DFT results

Task: estimate the a dielectric-dependent hybrid+SOC result for the KNbO₃/K₀.₅Ag₀.₅Nb₀.₂₅Sb₀.₇₅O₃ interface, coherently strained to (001)-oriented K₀.₅Ag₀.₅Nb₀.₂₅Sb₀.₇₅O₃.
Answer: VBO (KNbO₃ − K₀.₅Ag₀.₅Nb₀.₂₅Sb₀.₇₅O₃) -0.119 eV, calculated energy gap of KNbO₃ 2.945 eV and calculated energy gap of K₀.₅Ag₀.₅Nb₀.₂₅Sb₀.₇₅O₃ 2.837 eV

Task: estimate the HSE06+SOC result for the Ga₀.₅₆₂₅Al₀.₄₃₇₅N/In₀.₀₆₂₅Al₀.₆₈₇₅Ga₀.₂₅N interface, coherently strained to (101̄0)-oriented AlN (remark: this method failed a lab check: barrier for holes).
Answer: VBO (Ga0.5625Al0.4375N − In0.0625Al0.6875Ga0.25N) 0.059 eV

Task: estimate the a dielectric-dependent hybrid+SOC result for the K₀.₅Na₀.₅Ta₀.₅Sb₀.₅O₃/LaAlO₃ interface, coherently strained to (001)-oriented LSAT.
Answer: VBO (K₀.₅Na₀.₅Ta₀.₅Sb₀.₅O₃ − LaAlO₃) -0.670 eV, calculated energy gap of K₀.₅Na₀.₅Ta₀.₅Sb₀.₅O₃ 5.485 eV and calculated energy gap of LaAlO₃ 5.449 eV

Task: estimate the a dielectric-dependent hybrid+SOC result for the SrZrO₃/Bi₀.₅Y₀.₅LuO₃ interface, coherently strained to (001)-oriented Ca₀.₅Pb₀.₅SnO₃.
Answer: VBO (SrZrO3 − Bi0.5Y0.5LuO3) -1.699 eV, calculated energy gap of SrZrO₃ 5.872 eV and calculated energy gap of Bi0.5Y0.5LuO3 4.034 eV